Simulation summary

beta-strontium cyanamide, (11-20) surface plane, 7.9 Å thick film by DFT-HSE06 → average distance from each atom to its closest neighbor 1.547 Å, slab thickness between the outermost nuclei 5.807 Å, shortest interatomic distance 1.224 Å
Mo1 Se2 Te2 W1 (space group Cm), ultrathin sheet, 3L by r²SCAN-L (remark: doubtful) → ionisation energy 4.88 eV
Ag2Te3 (space group Immm), (001) surface, 5.0 Å film by DFT-PBEsol → surface energy 0.30 J/m2
Au2 Mg1 Sc1, (110) thin film, ~9 Å thick, outermost Au replaced by Cu by DFT-r2SCAN → N(E) within ~0.2 eV of E$_F$ 0.559 states/eV per atom
Cd1 Sb2 Sr2 (space group Cmc2$_1$), (1 0 0) surface plane, 9.5 Å thick film by DFT-HSE06 → calculated VBM–CBM gap 1.05 eV
copper gallium telluride, (110) thin film, ~8 Å thick, outermost Te replaced by Se by DFT-HSE06 → ionisation energy 5.45 eV
Fe1 Ge2 Mn1 Y1 (space group I-4m2), (1 0 0) surface plane, 7.8 Å thick film by r²SCAN+rVV10 (remark: doubtful: it includes the strain energy of another functional's geometry) → surface energy 1.84 J/m2
Ag3 Au2 Cu2 (space group Cmmm) by PET-OMAD-S (machine-learned potential) → formation enthalpy -0.01 eV/atom
Ag1 Au1 Zr6 (space group I4/mmm), (1 0 0) surface plane, 6.7 Å thick film by DFT-HSE06 → calculated VBM–CBM gap 0.00 eV
F6 Fe1 Li1 Ra1 (space group P312) by EV93 (remark: doubtful) → hole effective mass (harmonic mean over directions) 5.699 m₀
vanadium monoselenide (space group Cmcm), $\mathrm{Na_{V}}$, on 1 of 16 sublattice sites by DFT-r2SCAN (remark: doubtful: the moment doesn't fit the electron count, so bands are partly filled on this k-mesh) → net magnetic moment of the simulation cell (spin only) 2.755 μ_B, highest spin magnetic moment among all atomic sites 2.513 μ_B
As2 In2 Mg1 (space group P6$_3$/mmc), (0001) surface plane, 8.6 Å thick film by DFT-r2SCAN → vacuum work function 4.11 eV